Simulation summary

- RuO₄ (space group I4̄2m): sX-LDA calculated electronic band gap 3.27 eV
- Al₂BP₂As (space group I4̄m2): HSE calculated electronic band gap 1.47 eV
- Pt2Si3 (space group P63/mmc), +1% uniaxial strain along [11-20]: r²SCAN calculated electronic band gap 0.00 eV
- Ba₄SnGe₃O₁₂ (space group P1), biaxially strained by +1% in the (001) plane: r²SCAN0 calculated electronic band gap 5.74 eV
- Bi₂Sb₂Te₃S₃ (space group Pm): vdW-DF3-opt1 calculated electronic band gap 0.20 eV
- Zr₂SnSSe₅ (space group Cm): r²SCAN calculated electronic band gap 0.22 eV
- zinc-blende InSb (space group F-43m), +0.8% biaxial strain in the (110) plane: GGA-PBEsol calculated electronic band gap 0.00 eV; vs experiment: unstrained InSb (F-43m): band gap = 0.17 eV (298 K)
- Ba₂SrWS₆ (space group C2/m): HSE calculated electronic band gap 1.09 eV
- Ti₄AgAl₅ (space group P4/mmm): SCAN calculated electronic band gap 0.00 eV
- IrAuS₄ (space group P2/m), biaxially strained by +2.25% in the (001) plane: TASK calculated electronic band gap 0.88 eV
- UPdSb₂ (space group P4/nmm): HSE12s calculated electronic band gap 0.00 eV
- K₆Na₆BiAs₃ (space group Cm), lattice parameters set to K₆Na₆BiSb₃ values: EV93 (remark: doubtful: the gap is so narrow that the bands may be crossed or inverted) calculated electronic band gap 0.13 eV